Simulation summary

MgNi4Ga3 [R-3m], 8 GPa
functional: PBEsol
volume per atom: 11.6 Å3/atom

strontium hafnium selenide [I4/mcm]
functional: MS0
volume per atom: 26.8 Å3/atom